Simulation summary

Calculations on neutral P on the Rh site (P_Rh) in CaRhCoP2 (I-4m2) (vs. pure elements, 25 atoms/cell) with r²SCAN yield an E_form of 3.40 eV.

Calculations on ZrTaCSn (P-3m1) with HSE06 yield a N(E) within ~0.2 eV of E_F of 0.317 states/eV per atom.

Calculations on the (11-20) face of La2PdCuGe2 (P-6m2) (t_film = 8.6 Å) with HSE06 (remark: doubtful: it includes the strain energy of another functional's geometry) yield a specific surface energy of 1.27 J m-2.

With AM05, we obtain for Si substituting for Ge in BaAl2Ge2 (I4/mmm) (1 in 10) a N(E) within ~0.4 eV of E_F of 0.242 states/eV per atom.